{"compound": "NaAgB2H8", "space_group": "P3m1", "method": "PBEsol", "D_calc [g/cm³]": 1.995, "mean nearest-neighbor separation [angstrom]": 1.373, "lattice parameter along the a axis [angstrom]": 4.357, "c lattice constant [angstrom]": 8.130, "average nearest-neighbor distance at the 7-coordinate Na site [angstrom]": 2.227}
{"compound": "monoclinic ordered Sn0.25Ge0.75S", "space_group": "No. 12", "method": "PET-OMAD-S (machine-learned potential)", "B0 [GPa]": 60}
{"compound": "hexagonal CrTaTe4", "space_group": "No. 187", "method": "rev-vdW-DF2", "E_f [eV atom⁻¹]": -0.2}
{"compound": "monoclinic WNb2VO8", "space_group": "No. 6", "system": "uniaxially strained by +3% along [100]", "method": "PBEsol", "remark": "doubtful", "DOS near EF (about ±0.4 eV) [states/eV per atom]": 0.462}